{"formula": "HfS6SnZr", "case": "two-dimensional structure", "xc": "DFT-PBE", "remark": "doubtful: the cell and its end members may not have kept one structure", "E_mix (reference: Hf2ZrS6 and ZrSn2S6 sheets of the same type) [meV atom⁻¹]": 20.88}